Computed values

r2SCAN + dilute-defect thermodynamics predicts that Ni5Al3 (space group Cmmm) (0.2 at.% Al excess, a < b) (remark: this method missed its lab check on diffusion in compounds; a lower path may exist) has an apparent b-axis diffusion activation energy at 300 °C, Al antisite–vacancy complex mechanism, formation plus migration of 3.20 eV, a Q_eff for b-axis diffusion via divacancies at 300 °C, E_f + E_m of 3.99 eV and an E_a^eff (Al_i, b axis, 300 °C), formation + migration of 5.32 eV.
HSE gives a Ga vacancy (V_{Ga}) in zinc-blende GaP (charge -1, spin 1, about C3v symmetry, nucleus: P with 4 Ga at 2.36 to 2.39 Å, 3.91 Å from the atom with the most spin, mean of 6 alike) (remark: the isotropic part lacks core polarization) a ³¹P HFC A_xx (principal value of smallest magnitude) of 7.34 MHz, a median-magnitude eigenvalue of A(³¹P) of 7.67 MHz and a ³¹P principal hyperfine coupling constant (largest in magnitude) of 31.5 MHz.
GGA-PBEsol gives Mg on Sc's site in L12 Al3Sc (space group Pm-3m) (remark: not checked against measurements) a defect relaxation volume of 2.4 Å3, a rate of change of formation energy with (001) in-plane biaxial tensile strain of -22 meV/% and a slope of defect formation energy vs. axial tensile strain, uniaxial stress in the [100] direction of -9 meV/%.
LAK on r2SCAN geometries predicts that an O atom (neighbours Ga at 1.86 Å (which has 4 O), Ga at 1.95 Å (4 O), Ga at 2.02 Å (4 O); 2.91 Å from the defect) at an O vacancy (charge +1; the missing O was bonded to 2 Ga and 1 Zn; nearest metals Ga at 1.8 Å, Ga at 2.1 Å, Zn at 2.4 Å, Ga at 2.8 Å and Ga at 3.2 Å) in a-GaZnO (Ga:Zn = 5:1) (remark: a learned potential made the glass; this form is never the stable one in HSE06) has a spin-up minus spin-down s-electron count in the atomic PAW sphere of 0.015 electrons and a p component of the local spin magnetization in the PAW sphere of 0.044 electrons.
r²SCAN gives an O atom (neighbours In at 2.04 Å (which has 4 O), In at 2.15 Å (6 O), In at 2.20 Å (5 O), In at 2.24 Å (6 O); 2.71 Å from the defect) at an O vacancy (charge +1; the missing O was bonded to 3 In and 1 Ga; nearest metals In at 1.9 Å, Ga at 2.2 Å, In at 2.7 Å, In at 3.4 Å and In at 3.6 Å) in amorphous oxide with a metal composition of In:Ga:Zn = 2:1:1 (remark: a learned potential made the glass; this form is never the stable one in HSE06) a spin-up minus spin-down s-electron count in the atomic PAW sphere of 0.007 electrons and a p component of the local spin magnetization in the PAW sphere of 0.048 electrons.
scalar-relativistic LDA gives an isolated neutral Te–I atom pair (lowest-lying state found, measured from the free-atom dissociation limit) (remark: not checked against measurements) an interaction energy ΔE_int at 0.35 Å of 9886.0 eV, an interaction energy ΔE_int at 0.4 Å of 6936.6 eV, an interaction energy ΔE_int at 0.45 Å of 4993.8 eV, an interaction energy ΔE_int at 0.5 Å of 3688.7 eV, an interaction energy ΔE_int at 0.6 Å of 2064.9 eV and an interaction energy ΔE_int at 0.7 Å of 1226.4 eV.
PBEsol on HSE06 geometries gives the vacancy-F pair (V_{Ge}–F_{i}) in zinc-blende Si0.5Ge0.5 (space group F-43m) (an ordered alloy, charge -1, spin 1, about Cs symmetry, nucleus: Si with 4 Ge at 2.40 to 2.41 Å, 2.41 Å from the atom with the most spin, mean of 2 alike) an atomic spin population (Voronoi partitioning) of 0.051 electrons.
r2SCAN-D4//ωB97X-D3(BJ) predicts that the gas-phase electron-impact dissociative ionization TeBr + e⁻ → Br⁺ + Te + 2e⁻ (remark: not checked against measurements) has a 0 K thermochemical threshold energy of 14.15 eV.
r2SCAN+rVV10 predicts that an unsupported 8-cation-layer (111) slab cleaved from ferroelectric o-HfO2 (Pca21) (in-plane variable-cell relaxation, area A taken as cut, bare surfaces, polar axis ∥ [001]) (remark: not checked against measurements) has a lower principal in-plane strain from the bulk's lattice (positive if tensile) of -0.73 % and a higher principal in-plane strain from the bulk's lattice (positive if tensile) of -0.44 %.
GGA-PBEsol gives the Σ65 (810)[001] symmetric tilt grain boundary in fcc Ir (remark: not checked against measurements) a W_sep of 4.84 J m⁻².
HSE06 on r2SCAN geometries predicts that an O atom (bonded to 3 In and 1 Zn at 1.96 to 2.30 Å) in amorphous InGaZnO4 of low density (5.53 g/cm³) (defect-free, quenched sample 1) (remark: such values missed their lab check; a learned potential made the glass) has a ¹⁷O NMR quadrupolar coupling parameter C_Q of 3.35 MHz.
LDA gives layered hexagonal (held flat) AlN with In on 8.33% of the cation sites (clamped to the wurtzite phase's (0001) plane at +1% biaxial strain, one quasi-random Al44In4N48 cell) (remark: not checked against measurements) an a-axis lattice constant of 3.152 Å and a c-axis lattice constant of 4.421 Å.
HSE06-D3(BJ)//r2SCAN+rVV10 predicts that the reaction Al* + 3 F* + 2 Hacnac(g) → Al vacancy + AlF(acnac)2(g) + 2 HF(g) (acnac = 4-iminopent-2-en-2-olate) at a top Al atom (originally bonded to 3 O and 3 F) on fluorinated α-Al2O3(0001) with 15.3 F/nm² (1.37 nm^2 surface supercell) (remark: r2SCAN+rVV10 missed its lab check on which materials etch) has a net reaction energy per atom removed of 3.70 eV.
r²SCAN gives a Li substitutional on Al (Li_{Al}) in wurtzite AlN (space group P63mc) (defect charge of -2) (remark: such values missed their lab check, which had only other elements) an average change in aluminum 2p binding energy from its perfect-crystal value for 6 atoms 3.0 Å from the defect center (initial-state approximation) of -1.15 eV and an average change in aluminum 2p binding energy from its perfect-crystal value for 6 atoms 3.1 Å from the defect center (initial-state approximation) of -1.20 eV.
r2SCAN+rVV10 on rescaled rev-vdW-DF2 geometries gives a single Ge-for-Nb substitution 0.7 Å under the terminating Si plane of NbSi2(10-12) (Ge shifts off the site during geometry optimization) (remark: the same calculation in rev-vdW-DF2 missed its lab check on pure metals; a host atom moved far off its site) a substitutional formation energy E_form (Ge supplied by solid germanium, Nb removed to solid niobium) of 2.15 eV and an energy of segregation from the corresponding site 4.1 Å deep to this site (negative if favorable) of -2.63 eV.
ωB97M-V/SMD//B3LYP-D4 gives the second transition state in the aqueous cleavage of the Si-As bond of SiH2(OH)-AsH2 (a cluster model of arsenic-doped silicon) by OH⁻ (3 further explicit waters, etchant at 1 mol/L, associative path; at this point: Si-As breaks) a Wiberg index of the scissile Si–As bond to the leaving group of 0.29, a partial charge on the central Si from IAO population analysis of 1.28 e and an IAO charge on the leaving As of -0.64 e.
rev-vdW-DF2 gives cyclo[C(CCH)CHCHCHCH] adsorbed on Mo(110) a shortest adsorbate-to-substrate C–Mo bond distance of 2.16 Å and a d_max(C-C) within the adsorbate of 1.50 Å.
r²SCAN gives an O atom (bonded to 2 In and 1 Ga; to 3 In and 1 Ga without the defect; 2.84 Å from the defect) at interstitial H (charge +1; as a hydroxyl; nearest metals In at 2.7 Å, In at 2.8 Å, In at 2.8 Å, In at 3.0 Å and In at 3.0 Å) in a-InGaO (In:Ga = 3:1) (remark: not checked against measurements; a learned potential made the glass; includes a lasting rearrangement of the glass; without the cell's charged background, about 0.2 eV higher per unit of positive charge; with the core hole its sign may differ) an initial-state chemical shift of the O 1s binding energy from its mean in the defect-free film of -0.18 eV and an O 1s BE shift (initial state only, same atom, defective minus pristine) of -0.77 eV.
PBE0-D3(BJ) predicts that the gas-phase reaction Bi(NEtMe)3 + NH3 → Bi(NH2)(NEtMe)2 + HNEtMe has an imaginary frequency of the transition state (absolute value) of 950 cm⁻¹, a TS N-H bond distance (cleaving bond) of 1.392 Å, a TS Bi-N bond distance (cleaving bond) of 2.326 Å, a R_TS(N-H) for bond formation of 1.200 Å and a R_TS(Bi-N) for bond formation of 2.558 Å.
r2SCAN+rVV10 gives a shorted capacitor of polar (Pca21) ZrO2 (001) between Ni-ended NiSi2(001) electrodes (8 cation planes thick, fluorite-type NiSi2 strained to fit the film, abrupt single-domain model, polarization counted from cubic fluorite) (remark: the same calculation in HSE06 missed its lab check; the electrode is strained by up to 5.8%) an electron Schottky barrier height with polarization pointing away from the interface of 2.40 eV, a Schottky barrier for electrons Φ_Bn (P toward the contact) of 2.53 eV, a depth of the valence-band maximum below the electrode Fermi level (P away from the interface) of 1.98 eV and a hole SBH at the interface on the head side of the polarization vector of 1.85 eV.
HSE06-D3(BJ)//r2SCAN+rVV10 predicts that the etch step (*Si)3Si(OH) + HCl(g) → (*Si)3SiCl + H2O(g) (HCl replacing OH) on (111)-oriented Si with 100% of its top-layer atoms carrying one OH apiece (supercell cross-section 1.15 nm²) (remark: its k-points omit Γ, so the gap may be too wide) has a calculated thin-slab energy gap before the reaction step, taking surface states into account of 1.74 eV, a highest occupied level of the slab relative to the vacuum level before reaction of -4.91 eV, an E_LUMO − E_vac of the slab before reaction of -3.17 eV, a calculated E_g (thin slab with surface states, after the step, any gaseous product desorbed) of 1.74 eV, an E_HOMO of the reacted slab (E_vac = 0, any gas product removed) of -5.16 eV and a position of the slab's lowest empty electronic level after the step and loss of any gaseous product (vacuum level set to zero) of -3.42 eV.
detailed balance with unit sticking on rev-vdW-DF2 gives AlH2(N,N'-dimethylacetamidinate) adsorbed on Rh(111) (Me-amd: N,N'-dimethylacetamidinate) (remark: this method missed its lab check on binding energies; a bond is so stretched that an adsorbate may be little more than its pieces; some starts fell apart, so it may be short-lived) a common logarithm of the desorption rate coefficient k_des in s⁻¹ at 200 °C of -21.4, a common logarithm of the desorption rate coefficient k_des in s⁻¹ at 300 °C of -14.8 and a common logarithm of the desorption rate coefficient k_des in s⁻¹ at 400 °C of -10.2.
scalar-relativistic r2SCAN predicts that an isolated neutral Cl–Ca atom pair (lowest-lying state found, measured from the free-atom dissociation limit) (remark: not checked against measurements) has an interaction energy ΔE_int at 1.6 Å of 5.819 eV, an interaction energy ΔE_int at 1.8 Å of -0.264 eV and an interaction energy ΔE_int at 2 Å of -3.202 eV.
HSE06 on r2SCAN geometries predicts that an O atom (bonded to 2 In, 1 Ga and 1 Zn; 3.38 Å from the defect) at interstitial H (charge -1; as H on metal; nearest metals Zn at 1.8 Å, In at 2.0 Å, In at 2.1 Å, Zn at 3.2 Å and In at 3.3 Å) in amorphous oxide with a metal composition of In:Ga:Zn = 10:1:1 (remark: such values missed their lab check; a learned potential made the glass; usually not the lowest form at this charge) has a ¹⁷O NMR quadrupolar coupling parameter C_Q of 2.96 MHz.